BLYP run on AgYSrSSe2 (Cmcm) finished: V/N = 26.7 A^3/atom
PET-OMat-S (machine-learned potential) run on CrCuGeS4 (C2/m), neutral germanium monovacancy (V_Ge), 28-atom cell, from the pure elements finished: formation enthalpy = 2.84 eV
SOGGA run on CdAg2SiS3Te (Cm), bromine atom occupying a tellurium lattice site (Br_Te), 1 in 4 finished: computed widest gap in the density of states around EF = 0.374 eV, computed energy separation between the highest filled and lowest empty states = 0.000 eV
HSE06 hybrid DFT run on Co8ZrSc3 (R3m), neutral scandium monovacancy (V_Sc) (next to 12 Co, 3 Sc and 1 Zr), 36-atom cell (remark: doubtful: the cells may be in different spin or electronic states, so their differences needn't come from the stated change) finished: density of states N(E) averaged over approximately EF ± 0.4 eV = 0.362 states/eV per atom